r²SCAN predicts that Ti$_{2}$Mo$_{3}$Al$_{5}$ in Cmmm has a formation energy of -0.2 eV per atom.
r²SCAN predicts that Y$_{5}$C in P$\bar{3}$m1 has a formation energy of -0.2 eV per atom.
r²SCAN+rVV10 gives PbGe$_{3}$TeSe$_{3}$ in Pm$\bar{3}$m a formation energy of -0.2 eV per atom.
r²SCAN gives CaPt$_{5}$In$_{2}$ in I4/mmm a formation energy of -0.6 eV per atom.
r²SCAN+rVV10 gives YRhTiO5 in P21/c a formation energy of -2.8 eV per atom.
r²SCAN+rVV10 gives chromium monoarsenide in Fm$\bar{3}$m a formation energy of -0.3 eV per atom.
In experiments on MnO (cubic, Fm-3m), the formation enthalpy is -385.1 kJ/mol (298 K). r²SCAN+U gives manganous oxide in P6$_{3}$/mmc a formation energy of -1.9 eV per atom.
r²SCAN predicts that Mg3Au2Al5 in C2/m has a formation energy of -0.3 eV per atom.
r²SCAN gives SrAgNbO$_{4}$ in P1 a formation energy of -2.5 eV per atom.
r²SCAN+rVV10 gives Sc2Br3 in C2/m a formation energy of -1.6 eV per atom.
r²SCAN+rVV10 gives BiCu(CO$_{3}$)$_{2}$ in P2$_{1}$/c a formation energy of -1.3 eV per atom.
r²SCAN+rVV10 gives VNi3P3 in Pnma a formation energy of -0.6 eV per atom.